## LaRhGa (P4/nmm, no. 129), neutral Rh-on-La antisite ($\mathrm{Rh_{La}}$), 24-atom supercell
r2SCAN+D3(BJ)-ATM results
density of states within about 0.4 eV of the Fermi level: 0.627 states/eV per atom

## Ni$_{6}$CuIn$_{5}$ (P-6m2, no. 187), Cd incorporated on the In sublattice ($\mathrm{Cd_{In}}$) (site 2 of 4), 1/15 substitution
r2SCAN+rVV10 results
density of states within about 0.4 eV of the Fermi level: 0.549 states/eV per atom

## Sr4Ni2AgAuAl8 (Cm)
r2SCAN meta-GGA results
density of states within about 0.4 eV of the Fermi level: 0.437 states/eV per atom
energy of mixing from Sr2NiAuAl4 and Sr2NiAgAl4 in the Amm2 structure: 0.569 meV/atom

## fluorite-type PtIn$_{2}$, Li incorporated on the In sublattice ($\mathrm{Li_{In}}$), 1/16 substitution
DFT (PBEsol) results
density of states within about 0.4 eV of the Fermi level: 0.385 states/eV per atom

## A15 Nb$_{3}$Au, Zr incorporated on the Au sublattice ($\mathrm{Zr_{Au}}$), 25% Zr doping
r2SCAN meta-GGA results
density of states within about 0.4 eV of the Fermi level: 1.030 states/eV per atom

## TaW$_{2}$S$_{6}$ (Cm, no. 8)
rVV10 results
remark: doubtful: the average over energy may be far from the value at the Fermi level itself, and can even change the other way
density of states within about 0.4 eV of the Fermi level: 0.305 states/eV per atom

## Ta$_{3}$Cr (P4/mmm, no. 123)
DFT (PBEsol) results
density of states within about 0.4 eV of the Fermi level: 1.154 states/eV per atom

## Y$_{8}$As$_{4}$P$_{3}$S (R-3m, no. 166)
HISS results
density of states within about 0.4 eV of the Fermi level: 0.140 states/eV per atom

## Fe$_{2}$Al$_{3}$ (I4/mmm, no. 139), neutral missing Fe atom ($\mathrm{V_{Fe}}$), 25-atom supercell
DFT (PBEsol) results
density of states within about 0.4 eV of the Fermi level: 0.896 states/eV per atom
net spin moment of the cell: 0.001 μB
largest spin moment on one atom: 0.000 μB

## HfPd$_{2}$In (P4/mmm, no. 123), Al incorporated on the In sublattice ($\mathrm{Al_{In}}$), (001) biaxial strain ε$_{∥}$ = +1.6% (ordered-cell indexing), 1 of 8 sublattice sites
HISS results
density of states within about 0.4 eV of the Fermi level: 0.359 states/eV per atom

## Y$_{4}$Cu$_{2}$ZnGa (R-3m, no. 166), Ge incorporated on the Ga sublattice ($\mathrm{Ge_{Ga}}$), 1/4 substitution
HSE06 hybrid DFT results
density of states within about 0.4 eV of the Fermi level: 0.538 states/eV per atom

## CsCl-type RuSi (Pm-3m), In substituting for Si, 1 in 16
HSE12 results
density of states within about 0.4 eV of the Fermi level: 0.094 states/eV per atom

## antiperovskite Yb$_{3}$PbO, Sc incorporated on the Yb sublattice ($\mathrm{Sc_{Yb}}$), 16.7% Sc doping
r2SCAN meta-GGA results
remark: doubtful: the average over energy may be far from the value at the Fermi level itself, and can even change the other way
density of states within about 0.4 eV of the Fermi level: 1.124 states/eV per atom

## TaNb$_{2}$Rh$_{3}$ (P4/mmm, no. 123), neutral Ta-on-Nb antisite ($\mathrm{Ta_{Nb}}$), 24-atom supercell
SCAN+rVV10 results
density of states within about 0.4 eV of the Fermi level: 0.768 states/eV per atom

## xifengite (Fe$_{5}$Si$_{3}$), Mo incorporated on the Si sublattice ($\mathrm{Mo_{Si}}$), 1/12 substitution
r2SCAN meta-GGA results
remark: doubtful
density of states within about 0.4 eV of the Fermi level: 0.667 states/eV per atom
spin polarisation near the Fermi level: -48.84 %
net spin moment of the cell: 35.74 μB
largest spin moment on one atom: 2.409 μB

## B2 OsSi, Ru incorporated on the Os sublattice ($\mathrm{Ru_{Os}}$), 1/16 substitution
HSE06 hybrid DFT results
density of states within about 0.4 eV of the Fermi level: 0.104 states/eV per atom